Simulation summary

- Au2Cu2Sn (I4mm, #107), neutral antisite Sn on the Au sublattice (SnAu) (10-fold site), 25 atoms per supercell: HSE06 hybrid DFT N(E) within ~0.4 eV of EF 0.236 states/eV per atom
- Mg2CoAl3 (P6_3/mmc, #194), neutral antisite Mg on the Co sublattice (MgCo), 36 atoms per supercell: DFT-LDA N(E) within ~0.4 eV of EF 0.422 states/eV per atom
- Sr2Cu7AgAs4 (Cc, #9), dopants on mutually distant sites: SOGGA11 N(E) within ~0.4 eV of EF 0.237 states/eV per atom
- Ti4MoC5 (R-3m, #166), Sc atom occupying a Ti lattice site (ScTi) (site 1 of 2), 1/16 substitution: r2SCAN meta-GGA N(E) within ~0.4 eV of EF 0.224 states/eV per atom
- Mg2Hf2Zr (I4/mmm), neutral Zr vacancy, 25-atom cell: r2SCAN+SOC N(E) within ~0.4 eV of EF 0.802 states/eV per atom
- Cu10Sn3 (P63/m): MS0 N(E) within ~0.4 eV of EF 0.221 states/eV per atom
- Ge3Si2C (I-4m2, #119): HISS N(E) within ~0.4 eV of EF 0.008 states/eV per atom
- Zr15SnNb4C8N12 (Cm, #8): DFT (PBEsol) N(E) within ~0.4 eV of EF 0.280 states/eV per atom